Computed values

## hexagonal lanthanum(III) oxide [P-3m1, No. 164], Cu replacing La, charge +2, spin 1, about C1 symmetry, nucleus: Cu with 4 O at 1.84 to 1.88 Å and 2 La at 3.21 to 3.22 Å, part of the defect, 3.66 Å from the atom with the most spin
PBEsol on HSE06 geometries results
remark: a lower, rearranged state exists
local spin population from Voronoi analysis: 0.017 electrons

## aminated monoclinic HfO2(001) with 3.8 bridging NH2 and 3.8 bridging OH per nm², band of the antisymmetric Hf-O stretch of OH bonded to two Hf (4 modes per cell), computational cell 1.1 nm² in area
r2SCAN+rVV10 results
remark: such values missed their lab check in r2SCAN+rVV10; less sure, as it couples to atoms that were held
intensity-weighted band center in the harmonic approximation: 523 1/cm
harmonic wavenumber after deuteration (H → D): 525 1/cm

## rhombohedral lanthanum aluminum oxide, Li at an interstitial site
DFT (r2SCAN) results
remark: this charge state isn't settled
shortest Li–O separation, defect charge 0: 1.87 Å

## tetragonal (P42/nmc) Hf0.5Zr0.5O2 with Si on 6.25% of the cation sites and Ce on 6.25% of the cation sites, stress-free, one quasi-random Hf14Zr14Si2Ce2O64 cell
r2SCAN+rVV10 results
remark: the tetragonal cell is distorted, and is tetragonal only on average
ECN(Si): 4.0
average first-shell bond length of Si: 1.659 Å
ECN(Hf): 6.3
average first-shell bond length of Hf: 2.122 Å
ECN(Zr): 6.2
average first-shell bond length of Zr: 2.129 Å

## antipolar orthorhombic (Pbca) ZrO2 with Mg on 6.25% of the cation sites and Mo on 6.25% of the cation sites, stress-free, one quasi-random Zr28Mg2Mo2O64 cell
DFT (LDA) results
remark: not checked against measurements
energy difference from the polar Pca2_1 phase, E − E(Pca2_1): -6.7 meV per formula unit

## P21/c monoclinic Hf0.5Zr0.5O2 with cation-site La (3.12%) and anion-site H (1.56%), cell and ions relaxed to zero stress, single Zr16Hf15LaO63H SQS cell
r2SCAN+rVV10 results
ECN(La): 6.6
average first-shell bond length of La: 2.330 Å
ECN(Hf): 6.7
average first-shell bond length of Hf: 2.127 Å
ECN(Zr): 6.7
average first-shell bond length of Zr: 2.141 Å

## wurtzite gallium(III) nitride, H–Mn complex (H_i–Mn_Ga), total spin moment of 4 μB in the +1 charge state and 5 μB in the 0 charge state
HISS results
remark: such values missed their lab check
energy released on relaxing charge state +1 from the equilibrium geometry of charge state 0 to its own: 0.74 eV
Huang–Rhys factor S for relaxation in charge state +1 from the geometry of charge state 0: 15
effective phonon energy at charge +1, +1/0 configuration coordinate: 44 meV
energy released on relaxing charge state 0 from the equilibrium geometry of charge state +1 to its own: 0.85 eV
Huang–Rhys factor S for relaxation in charge state 0 from the geometry of charge state +1: 18
effective phonon energy at charge 0, +1/0 configuration coordinate: 44 meV

## Ge(111) with one F bonded to every outermost Ge atom, etch step (*Ge)GeF3 + F(g) → *Ge• + GeF4(g) (F• breaking the last Ge-Ge back bond; once the site has reacted with 2 F2), periodic surface cell, 1.25 nm² in area
HSE06-D3(BJ)//r2SCAN+rVV10 results
remark: not checked against measurements; an adsorbed atom starts beneath the surface; its electronic state is in doubt
reaction energy to the adsorbed products, referenced to the separated reactants, excluding desorption: -3.49 eV
desorption energy of the volatile product: 0.37 eV

## V-doped 2H-MoTe2 (P63/mmc, 12.5% of Mo sites substituted, 1.6×10²¹ cm⁻³), bulk layered material, ordered neutral dopants, lattice constants fixed at pristine r2SCAN+rVV10 values, SOC neglected
HSE06 on r2SCAN+rVV10 geometries results
remark: not checked against measurements
total magnetic moment per dopant: 1 Bohr magnetons
magnetic moment of the vanadium atom: 1.42 Bohr magnetons
contribution of V's neighbours to the magnetic moment: -0.45 Bohr magnetons

## amorphous In-Zn-O with In:Zn = 1:5, Zn atom (neighbours O at 1.87, 1.96, 2.04, 2.07 and 2.45 Å; nearest metal Zn at 2.74 Å; 3.59 Å from the defect) at interstitial H (charge +1; as a hydroxyl; nearest metals Zn at 2.2 Å, Zn at 2.3 Å, Zn at 2.4 Å, Zn at 2.5 Å and Zn at 2.6 Å)
HSE06 ΔSCF on r2SCAN geometries results
remark: not checked against measurements; a learned potential made the glass; without the cell's charged background, about 0.2 eV higher per unit of positive charge
core-electron binding energy shift ΔCEBE of Zn 2p from the Zn mean in the defect-free film: 0.02 eV

## gas-phase reaction Ti(CH3O)Br3 + CH3OH → Ti(CH3O)2Br2 + HBr
transition-state theory with Eckart tunneling on r2SCAN-D4//ωB97X-D3(BJ) results
remark: the same calculation in ωB97M-V missed its lab check on rates
log10 of the high-pressure-limit rate constant (cm³ molecule⁻¹ s⁻¹) at 100 °C: -15.2
log10 of the high-pressure-limit rate constant (cm³ molecule⁻¹ s⁻¹) at 200 °C: -15.0
log10 of the high-pressure-limit rate constant (cm³ molecule⁻¹ s⁻¹) at 300 °C: -14.9
log10 of the high-pressure-limit rate constant (cm³ molecule⁻¹ s⁻¹) at 400 °C: -14.7

## vapor-phase conversion of RuCl2(CO)2 into RuH(OH)Cl2(CO)2 via H2O oxidative addition
transition-state theory with Eckart tunneling on PBE0-D3(BJ)//ωB97X-D3(BJ) results
remark: the same calculation in ωB97M-V missed its lab check on rates; may be far slower at low pressure; the pair may be trapped as a complex
log10 of the high-pressure-limit rate constant (cm³ molecule⁻¹ s⁻¹) at 100 °C: -32.0
log10 of the high-pressure-limit rate constant (cm³ molecule⁻¹ s⁻¹) at 200 °C: -28.1
log10 of the high-pressure-limit rate constant (cm³ molecule⁻¹ s⁻¹) at 300 °C: -25.5
log10 of the high-pressure-limit rate constant (cm³ molecule⁻¹ s⁻¹) at 400 °C: -23.6

## HfF4(100) slab, reaction Hf* + 4 F* + 4 CF3COOH(g) → Hf vacancy + Hf(CF3COO)4(g) + 4 HF(g) at a top Hf atom (originally bonded to 6 F), periodic surface cell, 1.52 nm² in area
RPBE//r2SCAN+rVV10 results
remark: r2SCAN+rVV10 missed its lab check on which materials etch
overall reaction energy per atom removed: 2.54 eV

## a single Au adatom on monolayer h-BN under 1.5% of biaxial tension
HSE06+D3(BJ)//r2SCAN+rVV10 results
remark: the same calculation in r2SCAN+rVV10 missed its lab check on metal adatoms
adsorption energy relative to the free atom (negative = bound): -0.337 eV

## bare Pnma-NiSi(010) (shortest cell edge along b), C atom (bonded to N and 3 C; C-N 1.49 Å, C-C 1.53 Å) of intact adsorbed SiH2(NHtBu)2, coverage 0.44 × 10¹⁴ cm⁻²
PBEsol ΔSCF on r2SCAN+rVV10 geometries results
remark: its lab check passed, but had no case like this; the thin slab distorts; the surface is metastable, as it has a lower form
C 1s core-level binding energy relative to E_F (calibrated against one experimental peak): 286.56 eV

## gas-phase TS for protolytic formation of MoOCl2I2 from MoOCl3I and HI with release of HCl, reaction path with spin multiplicity 1
ωB97X-D3(BJ) results
length of the forming H–Cl bond: 1.88 Å
Mayer bond order (MBO) of the H–Cl bond being formed: 0.20

## amorphous In-Zn-O with In:Zn = 2:1, In atom (bonded to 5 O; 3.51 Å from the defect) at an O vacancy holding two H (charge 0; as two H on metals; the missing O was bonded to 1 In and 2 Zn; nearest metals Zn at 2.0 Å, In at 2.1 Å, Zn at 2.3 Å, In at 3.4 Å and In at 3.4 Å)
LAK on r2SCAN geometries results
remark: such values missed their lab check, which had only other elements; a learned potential made the glass
¹¹⁵In NMR quadrupolar coupling parameter C_Q: -230 MHz

## amorphous In-Zn-O with In:Zn = 1:3, O atom (of a hydroxyl; neighbours Zn at 2.00 Å (which has 4 O), Zn at 2.01 Å (4 O), In at 2.24 Å (3 O); H at 1.006 Å; 1.01 Å from the defect) at interstitial H (charge -1; as a hydroxyl; nearest metals Zn at 2.3 Å, Zn at 2.4 Å, Zn at 2.4 Å, In at 2.7 Å and Zn at 2.8 Å)
LAK ΔSCF on r2SCAN geometries results
remark: a learned potential made the glass; it may ionize in a larger cell; metals trap two of the electrons, and in HSE06 such forms are almost never as stable as charge +1; includes a lasting rearrangement of the glass; without the cell's charged background, about 0.2 eV higher per unit of positive charge
core-electron binding energy shift ΔCEBE of O 1s from the O mean in the defect-free film: 1.23 eV

## MoSi2 (moly disilicide) [I4/mmm, No. 139], O at an interstitial site, H2O and H2 partial pressures of 1 bar each, compound formation neglected
r2SCAN+rVV10 on rescaled r2SCAN geometries results
remark: not checked against measurements
log10 of the oxygen solubility (atoms per host atom) at 100 °C: -48.0
log10 of the oxygen solubility (atoms per host atom) at 400 °C: -27.6
log10 of the oxygen solubility (atoms per host atom) at 800 °C: -18.0

## bare θ-TaN(0001), ending in Ta, C atom (in C6MoO6; bonded to O and Mo, and to 3 Ta of the surface; one of 4 alike) of reacted Mo(CO)6 (split into C5MoO5 (on Ta) and CO (on Ta)), coverage 1.12 × 10¹⁴ cm⁻²
r2SCAN+rVV10 results
remark: the surface is metastable, as it has a lower form; other products may be lower
bond length d(C-O): 1.31 Å
bond length d(C-Mo): 2.40 Å
shortest C–Ta_surf bond distance: 2.02 Å
longest adsorbate–surface C–Ta bond: 2.44 Å
height above the topmost non-hydrogen atom of the adsorbate-free surface: 1.5 Å

## wurtzite Al0.67Sc0.33N(0001) capacitor with short-circuited Pt(111) electrodes, 8 cation planes thick, ordered alloy with zigzag chains of the rarer cation, fcc Pt strained to fit the film, abrupt single-domain model, polarized from bottom to top, with one added H atom in the bottom electrode, one per 55 Å², neutral cell, planes counted from the interface that the polarization points away from
r2SCAN+rVV10 results
remark: not checked against measurements
DOS at the Fermi level in cation layer 1: 0.020 per eV per cation
DOS at the Fermi level in cation layer 2: 0.0028 per eV per cation
DOS at the Fermi level in cation layer 3: 0.00034 per eV per cation
DOS at the Fermi level in cation layer 4: 0.00010 per eV per cation
DOS at the Fermi level in cation layer 5: 0.00035 per eV per cation
DOS at the Fermi level in cation layer 6: 0.00076 per eV per cation

## the gas-phase ligand exchange Rh(acac)(cod) + SiH(CH3)3 → RhH(cod) + Si(CH3)3(OC(CH3)(CHC(CH3)(O))), acac: acetylacetonate, cod: 1,5-cyclooctadiene
ωB97X-D3(BJ) results
r(Rh–O) of the reacting bond in the first reactant: 2.05 Å
Mayer bond order of the reacting Rh-O bond in the first reactant: 0.70
net charge on the Rh atom in reactant 1 by Hirshfeld partitioning: 0.34 e
d(Si–H) of the reacting bond in the second reactant: 1.49 Å
Mayer bond index for the Si-H bond that reacts in the second reactant: 0.94
Hirshfeld charge at the Si center of the second reactant: 0.36 e

## β-trisilicon tetranitride, Ti–Si complex (Ti_Si–Si_N), minimum-energy configuration at every charge state
hybrid DFT (HSE06) results
remark: the supercell may bias an open shell's anisotropy; a charge isn't stable at this strain; not checked against measurements
CTL (+1/0) referenced to the valence band edge, -2% in-plane biaxial strain on (001): 1.963 eV

## amorphous In-Ga oxide (In:Ga = 1:5), O atom (bonded to 3 Ga; 3.08 Å from the defect) at an O vacancy with two H 4.2 and 7.2 Å away (charge +2; as one H on metal and a hydroxyl; the missing O was bonded to 3 Ga; the metals nearest to the vacant site are Ga at 1.9 Å, Ga at 2.2 Å, Ga at 2.3 Å, Ga at 3.0 Å and Ga at 3.0 Å)
HSE06 on r2SCAN geometries results
remark: such values missed their lab check; a learned potential made the glass
C_Q(¹⁷O): 6.52 MHz